Simulation summary

According to hybrid DFT (HSE06), NaLi3C4N4 (Pm) has a calculated bandgap energy of 7.27 eV.
At the rev-vdW-DF2 level, the neutral Se vacancy (site 5 of 5) in Hf2Zr2Se5Te3 (P3m1) (36-atom cell) shows a D(E) averaged from about 0.4 eV below to about 0.4 eV above EF of 0.379 states/eV per atom.
At the OFR2 level, a neutral Ga-on-P antisite (next to 4 Ga) in InGa2Al3P6 (P3m1) (48-atom cell) shows a calculated electronic gap between occupied and empty levels of 0.000 eV.
At the hybrid DFT (HSE06) level, AgZnVO4(100) (I-4) (10.1 Å film) shows an E_vac − E_CBM of 4.11 eV.
According to DFT (r2SCAN), Ti4SiBi2 (I4/mcm) has an a-axis length of 10.50 Å, a cell length c of 4.928 Å, a crystallographic density Dx of 7.792 g/cc, a mean nearest-neighbor separation of 2.643 Å and a smallest interatomic separation of 2.464 Å.
At the DFT (r2SCAN) level, IrNiO4(001) (P2/c) (7.5 Å film) shows a surface energy γ of 1.42 J m-2.
At the EV93 level, a two-dimensional structure of HfPt4S4Se6 (Cm) (2 layers) shows a calculated lowest direct bandgap of 0.881 eV.
At the DFT (PBEsol) level, the neutral In vacancy in AgCu3In (P-1) (30-atom cell) shows a D(E) averaged from about 0.4 eV below to about 0.4 eV above EF of 0.323 states/eV per atom.
At the DSH level, Y substituting for La in Rb2AcLaSe4 (P2/m) (1 in 4) shows a calculated widest band gap in the vicinity of the Fermi level of 3.927 eV and a calculated electronic gap between occupied and empty levels of 3.927 eV.
According to hybrid DFT (HSE06), Ru substituting for Rh (11-fold site) in SrRh6Sb3As (P-6m2) (1 in 18) has a D(E) averaged from about 0.4 eV below to about 0.4 eV above EF of 0.348 states/eV per atom.
At the BEEF-vdW level, CaLaFe2O6 (R32) shows a D(E) averaged from about 0.4 eV below to about 0.4 eV above EF of 0.480 states/eV per atom, a spin polarisation of the electronic states near the Fermi level of -58.36 % and a largest local spin magnetic moment μ_spin of 2.881 Bohr magnetons.
According to N12, P substituting for Sb (site 2 of 3) in hexagonal Sb2Te (P-3m1) (1 in 24) (remark: doubtful: it includes the strain energy of another functional's geometry) has a ΔE_sub of 0.85 eV.
According to hybrid DFT (HSE06), the (010) surface of HgZn2SSe2 (Imm2) (4.0 Å film) has a calculated lowest direct bandgap of 2.461 eV.
At the hybrid DFT (HSE06) level, RbLi2BiCl6(11-20) (R-3) (9.9 Å film) shows an E_vac − E_VBM of 7.78 eV.
At the HSE06+D3(BJ) level, a two-dimensional structure of ScSe5 (Cmcm) (2 layers) shows a calculated bandgap energy of 0.00 eV.
At the DFT (PBEsol) level, Mn substituting for Fe in Zr2FePtSb2 (I-42d) (1 in 4) shows a ΔE_sub of 0.93 eV.
According to PBEsol0, a neutral P-on-Al antisite (site 1 of 2) in Ga2Al4P3Sb3 (P-4m2) (24-atom cell) (remark: doubtful) has a net spin magnetization integrated over the cell of 0.500 Bohr magnetons and a largest local spin magnetic moment μ_spin of 0.068 Bohr magnetons.
At the DFT (r2SCAN) level, Hf3Pb (Pm-3m) shows a Poisson's ratio (Voigt–Reuss–Hill average) of 0.306, a longitudinal acoustic velocity (polycrystalline average) of 3.557 km s⁻¹, a transverse acoustic velocity vT in polycrystalline form of 1.881 km s⁻¹ and a ΘD (elastic) of 223.0 K.
At the r2SCAN+SOC level, L10 TaIr(110) (4.0 Å film) shows a surface energy γ of 3.01 J m-2.
According to DFT (PBEsol), the neutral Sn vacancy (site 1 of 2) in ScPd12Sn3 (P4/mmm) (32-atom cell) has a D(E) averaged from about 0.4 eV below to about 0.4 eV above EF of 0.663 states/eV per atom.
According to DFT (PBEsol), O substituting for N in Sc4N2Se3 (C2/m) (1 in 6) has a ΔE_sub of -2.89 eV.
According to hybrid DFT (HSE06), VW(110) (P4/nmm) (8.7 Å film) has a D(E) averaged from about 0.2 eV below to about 0.2 eV above EF of 0.662 states/eV per atom.
According to SevenNet-0 (machine-learned potential), Pb3TeO4I2(010) (Amm2) (11.4 Å film) has a surface energy γ of 0.26 J m-2.
At the DFT (r2SCAN) level, the neutral Al vacancy (site 1 of 2) in GaAl3Sb4 (Pmm2) (32-atom cell, from the pure elements) shows a formation enthalpy of 3.04 eV.